Simulation summary

When RbAlSn2Te6 (P1) is calculated with DFT-HSE06, the computed E_gap is 1.6 eV.

We ran rev-vdW-DF2 on BeSnF4 (P4/n) and found that its magnetic moment per atom is 0.0 μB per atom.